DFT results

Formula; Symmetry; System; Functional; Calculated band gap [eV]
In3MgBa2; Cm; P = 1 GPa; HSE12s+SOC; 0.00
La4S4TeSe; C2/m; -; HISS; 3.12
NaYSe2; P-3m1; -; mTASK; 3.40
ordered PtSe1.5Te0.5; P3m1; uniaxial strain ε = +1% along [1-100]; HSE06+D3(BJ); 0.00
CoRuVSi3; R3m; -1% isotropic strain within the (0001) plane; r2SCAN+rVV10; 0.00
Ga2ZnSiAs4; I-42m; -; HSE06 hybrid DFT; 1.61
Zr4C3N; P4/mmm; -; HSE12; 0.00
In7PAs6; R3m; +2% uniaxial strain along [11-20]; DFT-LDA; 0.00
InTlKBr3; Imm2; -; DSH; 3.80
Cu2ZnSiSe2Te2; C2; -; B3PW91; 1.62
Zr2Ta; Cmmm; in the unit cell of TaNb2; HISS+SOC; 0.00
CuPdSc2; P4/mmm; in the unit cell of Sc2PdAg; r2SCAN meta-GGA; 0.00